At the PBE level, tetragonal O3SrZr (I4/mcm) (-1.6% [001] uniaxial strain) shows a unit cell dimension a of 5.842 Å, a length of lattice vector c of 8.269 Å, a crystallographic density D_x of 5.340 g/cm³, a nearest-neighbor distance averaged over all atoms of 2.197 Å, a shortest bond length from Sr to its first coordination sphere of 2.619 Å and a distance from Sr to its farthest first-shell neighbor of 2.921 Å. Experiment gives unstrained O3SrZr (tetragonal perovskite, I4/mcm) a density of 5.3 g/cm³ (1173 K, theoretical density). Experiment gives unstrained O3SrZr (tetragonal, I4/mcm) a = 5.85, c = 8.295 Å (high-temperature form, above 900 C).